Task: estimate the SCAN result for LiNbO3-type MgTiO3 (R3c).
Answer: hole eff. mass (directional harmonic avg.) 1.917 m_e

Task: estimate the r²SCAN result for AgAlS2 (P3m1).
Answer: hole eff. mass (directional harmonic avg.) 0.727 m_e